First-principles data

We ran PBEsol on r2SCAN geometries on Zn impurity in intermetallic CuAl2 (space group I4/mcm) (rich limits set by the pure elements or spontaneous vacancies, ignoring other compounds) (remark: the same calculation in r2SCAN missed its lab check) and found that its equilibrium activation energy for diffusion by the Al vacancy mechanism, relative to its most stable site (Cu-rich limit) is 1.78 eV and its Q (V_Al mechanism, equilibrium, Al-rich, from the most stable site) is 2.35 eV.
We ran RPBE on r2SCAN geometries on Ga impurity in intermetallic Al3Sc (space group Pm-3m) (rich limits set by the pure elements or spontaneous vacancies, ignoring other compounds) (remark: the same calculation in r2SCAN missed its lab check) and found that its Q (V_Al mechanism, equilibrium, Al-rich, from the most stable site) is 2.23 eV and its equilibrium activation energy for diffusion by the Al vacancy mechanism, relative to its most stable site (Sc-rich limit) is 1.65 eV.
We ran RPBE on r2SCAN geometries on dissolved Si in TiAl3 (space group I4/mmm) (rich limits set by the pure elements or spontaneous vacancies, ignoring other compounds) (remark: the same calculation in r2SCAN missed its lab check; this route is in doubt) and found that its equilibrium activation energy for diffusion by the Al vacancy mechanism, relative to its most stable site (Ti-rich limit) is 2.62 eV and its Q (V_Al mechanism, equilibrium, Al-rich, from the most stable site) is 3.14 eV.
We ran RPBE on r2SCAN geometries on dissolved Ni in RuAl (space group Pm-3m) (rich limits set by the pure elements or spontaneous vacancies, ignoring other compounds) (remark: the same calculation in r2SCAN missed its lab check; this route is in doubt) and found that its equilibrium activation energy for diffusion by the Al vacancy mechanism, relative to its most stable site (Ru-rich limit) is 5.95 eV and its Q (V_Al mechanism, equilibrium, Al-rich, from the most stable site) is 9.76 eV.